Computed values

Pd<sub>3</sub>Cd (space group No. 139), (111) surface | r²SCAN | work function 4.66 eV
CaRh<sub>4</sub>P<sub>3</sub> (space group No. 123), (001) surface | RPBE | adsorption energy of O by RPBE -1.18 eV
Ag<sub>2</sub>HgGeS<sub>4</sub> (space group No. 7) | HSE06 | calculated least direct gap 1.54 eV | calculated band gap with spin-orbit coupling 1.53 eV
trigonal ErPd3Zn2 (space group P-3m1), (01-12) surface plane | r²SCAN | work function 4.09 eV
ordered Mg<sub>0.75</sub>Zn<sub>0.25</sub>V<sub>4</sub>O<sub>9</sub> (space group No. 1) | r²SCAN+U | bulk modulus 75 GPa
Cu<sub>2</sub>CdGeTeS<sub>3</sub> (space group No. 8), neutral vacancy on the copper sublattice (VCu) | r²SCAN | change of the net moment by a vacancy 0.00 μB
HfZr5N3 (space group C2/m), (10-1) surface | r²SCAN | work function 3.30 eV
Y<sub>20</sub>InSi<sub>11</sub> (space group No. 38) | r²SCAN | shear modulus 55 GPa | Young's modulus 131 GPa
Ca3Hf2O7 (space group Ccce) | r²SCAN+rVV10 | net magnetic moment 0.00 μB per atom
ZrAuAl (space group No. 62) | r²SCAN | shear modulus 64 GPa | Young's modulus 167 GPa
Ni<sub>2</sub>CrSe<sub>4</sub> (space group No. 12), (101) surface | r²SCAN | surface energy 0.23 J/m²
HoSeBr (space group No. 59) | G0W0 with the Bethe-Salpeter equation (from r²SCAN) (remark: 4f levels left out) | calculated optical gap by G0W0 and the Bethe-Salpeter equation 3.76 eV | energy of the lowest direct exciton by G0W0 and the Bethe-Salpeter equation 3.76 eV | calculated binding energy of the exciton that the optical gap counts 0.31 eV